Ta2Y2C3 (space group C2/m) was studied in r2SCAN, where its DOS near EF (about ±0.2 eV) equals 0.408 states/eV per atom.
BiIn2Au2(100) surface (space group Cmc2_1) (thickness t = 8.6 Å) was studied in PBEsol+D3(BJ), where its vacuum work function equals 4.22 eV.
AlInSe2(001) surface (space group C2/c) (thickness t = 9.8 Å) was studied in HISS, where its computed minimum vertical band gap equals 2.225 eV.
elpasolite NiNaRb2F6(110) surface (thickness t = 5.9 Å) was studied in r²SCAN+rVV10, where its ionization potential (IP) equals 6.30 eV.
Within BEEF-vdW, the point defect Sb_S (site 1 of 6) in BiAs3S6 (space group P2_1/m) (1 out of 24) (remark: doubtful: it includes the strain energy of another functional's geometry) is found to have a ΔE_sub of 0.79 eV.
The point defect Cr_W in Mo3WTaN5 (space group P3m1) (1 out of 4) was studied in PBEsol (remark: doubtful), where its net μ_spin per cell equals 1.173 μB.
SiGe3O8 (space group P2_12_12) was studied in HSE06, where its mean separation ⟨d⟩ between germanium and its 4 closest neighbors equals 1.732 angstrom.
Within PBEsol+DMFT, Ni2CaO5(100) surface (space group Pmmn) (thickness t = 8.9 Å) is found to have a largest lasting magnetic moment of any d shell in the paramagnetic regime of 1.334 μB and a largest instantaneous d-shell moment m_inst of 1.586 μB.
Os substituting for Ir in Nb2Ir2GaBi (space group Fdd2) (1 in 8) was studied in PBEsol, where its ΔE_sub equals 1.54 eV.
AgBaP(11-20) surface (space group P6_3/mmc) (thickness t = 11.1 Å) was studied in PBEsol, where its ionization potential (IP) equals 3.42 eV.
Within r²SCAN+D3(BJ)-ATM, the point defect Vac_Hf^× in SnTiHfS6 (space group P3m1) (supercell size: 36 atoms) (remark: doubtful: the moment doesn't fit the electron count, so bands are partly filled on this k-mesh) is found to have a net μ_spin per cell of 3.778 μB and a max. atomic spin moment ms of 0.553 μB.
Al2MoTi(010) surface (space group Imm2) (thickness t = 12.6 Å) was studied in r²SCAN+D3(BJ)-ATM, where its E_surf equals 2.21 J m⁻².
The point defect W_Se^× (site 2 of 2) in W3NbS4Se4 (space group P-6m2) (36 atoms per supercell, pure elements as reference) was studied in SevenNet-l3i5 (machine-learned potential) (remark: doubtful: it includes the strain energy of another functional's geometry), where its ΔEf equals 3.96 eV.
Within HSE06, the (001) surface of Mo5Al3 (space group I4/mcm) (8.8 Å film) (remark: doubtful: it includes the strain energy of another functional's geometry) is found to have an E_surf of 2.44 J m⁻².
Pt3PdNi2Si6 (space group Pmm2) was studied in PBEsol, where its computed bandgap energy equals 0.00 eV.
A nanosheet of MoNbS2Se2 (space group C2/m) (2 ML) was studied in HISS, where its DOS near EF (about ±0.2 eV) equals 0.292 states/eV per atom.
Within r²SCAN+SOC, the point defect In_Sn (site 1 of 4) in Sn2Si3 (space group Cm) (1 out of 12) (remark: doubtful: it includes the strain energy of another functional's geometry) is found to have a ΔE_sub of 0.16 eV.
Within LDA, Al2CuNi3 (space group Cmmm) is found to have a DOS near EF (about ±0.2 eV) of 0.450 states/eV per atom.
Within PBEsol, SnPtSc2(110) surface (space group P4/mmm) (thickness t = 6.9 Å) is found to have an E_surf of 1.02 J m⁻².
The point defect Vac_Rb^× (8-fold site) in PtRb3H5 (space group P4/mbm) (36 atoms per supercell, pure elements as reference) was studied in r²SCAN+D3(BJ)-ATM (remark: doubtful: it includes the strain energy of another functional's geometry), where its ΔEf equals 3.61 eV.
ZnV2O6 (zinc metavanadate) (space group Amm2) was studied in r2SCAN, where its GH equals 16.45 GPa, its E_VRH equals 45.99 GPa, its VRH Poisson's ratio equals 0.398, its speed of sound (longitudinal, polycrystalline) equals 5.446 km s⁻¹ and its aggregate shear-wave velocity VS equals 2.241 km s⁻¹.
α-Sr2VO4 (space group I4/mmm) was studied in PBEsol, where its DOS near EF (about ±0.4 eV) equals 0.295 states/eV per atom, its spin polarization near the Fermi level equals 70.39 % and its max. atomic spin moment ms equals 0.643 μB.
Within PBEsol, Co2CuAs2O8 (space group P-1) is found to have a max. atomic spin moment ms of 2.587 μB.
WNbGe4(110) surface (space group C2/m) (thickness t = 12.4 Å) was studied in r2SCAN, where its average distance from each atom to its closest neighbor equals 2.663 angstrom, its slab thickness between the outermost nuclei equals 11.30 angstrom and its minimum interatomic distance equals 2.621 angstrom.
A film with its surfaces parallel to the (110) planes of AlCo2Si (~8 Å thick, indexed on the ordered crystal's axes, outermost Al replaced by Ga) was studied in GAM, where its magnetic moment per atom equals 0.21 μB per atom.
PtFeTiLi(110) surface (space group F-43m) (thickness t = 8.3 Å) was studied in LDA (remark: doubtful: it includes the strain energy of another functional's geometry), where its E_surf equals 2.07 J m⁻².
Within PBEsol, Pt2YLa(010) surface (space group Amm2) (thickness t = 11.5 Å) is found to have a DOS near EF (about ±0.2 eV) of 0.748 states/eV per atom.
Within rMS-RPBEl, the point defect Vac_Hf^× (site 3 of 3) in Al2NbHf3C2 (space group P3m1) (32 atoms per supercell, pure elements as reference) (remark: doubtful: it includes the strain energy of another functional's geometry) is found to have a ΔEf of 5.98 eV.
eta-carbide-type Cu2Ti4O was studied in HSE03, where its max. atomic spin moment ms equals 0.444 μB.
Li substituting for Al (next to 7 Al and 5 Mn) in gamma2-Mn5Al8 (space group R3m) (1 in 16) was studied in HSE06, where its DOS near EF (about ±0.4 eV) equals 0.382 states/eV per atom, its spin polarization near the Fermi level equals -27.95 %, its net μ_spin per cell equals 33.26 μB and its max. atomic spin moment ms equals 3.705 μB.
Within PBEsol, Rh substituting for Sn in rock-salt SnTe (space group Fm-3m) (1 in 16) is found to have a max. atomic spin moment ms of 0.323 μB.
The point defect Vac_N^× in MoTiCN (space group P3) (supercell size: 36 atoms) was studied in r2SCAN, where its DOS near EF (about ±0.4 eV) equals 0.386 states/eV per atom.